Calculated properties

We ran PET-OMAD-S (machine-learned potential) on SnInBaH (#156) and found that its volume is 25.6 Å³/atom.
We ran hybrid DFT (HSE06) on B5N2P2As (I-4m2) (-3% uniaxial strain along [001]) and found that its volume is 9.3 Å³/atom.